{"formula": "Si–Si bond rupture in aqueous medium with NH2O⁻ as the etching species (silicon represented by the cluster Si(SiH3)2F–SiH3)", "case": "with 3 extra explicit water molecules and 1 M etchant, via an associative route", "xc": "LC-ωPBE-D3(BJ)/SMD//B3LYP-D4", "remark": "this method missed its lab check", "free energy of intermediate 1 (adduct) at 25 °C with respect to the separated reactants [kJ/mol]": -18.7, "ΔG‡(TS2) with respect to the separated reactants for Si–O bond formation at 25 °C [kJ/mol]": 11.7, "Gibbs energy ΔG of the 2nd intermediate (addition complex) relative to the infinitely separated reactants at 25 °C [kJ/mol]": 7.1, "free energy of the third TS referenced to infinitely separated reactants (Si–Si breaks) at 25 °C [kJ/mol]": 44.2, "Gibbs free energy change ΔG from the free reactants to the 3rd intermediate (bond broken, central atom bearing a new group) at 25 °C [kJ/mol]": 9.5, "free energy of the H-transfer transition state TS4 relative to the isolated reactants at 25 °C [kJ/mol]": 8.3}
{"formula": "oxidation of the Si–Sn bond in the SiGeSn cluster model SiH3-SnH3 by HO2⁻ in water", "case": "1 M etchant, +3 explicit H2O, multi-step oxidation", "xc": "DLPNO-CCSD(T)/CBS//B3LYP-D4 plus ωB97M-V/SMD solvation", "remark": "this method missed its lab check", "free energy of intermediate 1 (adduct) at 25 °C with respect to the separated reactants [kJ/mol]": 20.4, "free energy of intermediate 2, with the bond cleaved and a new group on the centre, relative to the isolated reactants at 25 °C [kJ/mol]": -5.6, "TS3 Gibbs energy relative to the separated reactants at 25 °C (Sn-O formation, O-O rupture) [kJ/mol]": 20.3}
{"formula": "the aqueous cleavage of the Ga-As bond of Ga(OH)2(H2O)-AsH2 (a cluster model of GaAs) by acetic acid", "case": "3 further explicit waters, etchant at 1 mol/L, a path on which the metal first binds the new group", "xc": "ωB97M-V/C-PCM//B3LYP-D4", "remark": "this method missed its lab check; includes the metal's uptake of water; the metal may hold too few waters", "G(first intermediate) − G(separated reactants) at 25 °C (intermediate with the bond intact and a new non-water group on the metal) [kJ/mol]": -20.8, "ΔG‡(TS2, H transfer) measured from the separated reactants at 25 °C [kJ/mol]": 67.0}